## Bi₅O₁₂Ti₂ (C2/m)
PBEsol results
ΔEf: -1.81 eV per atom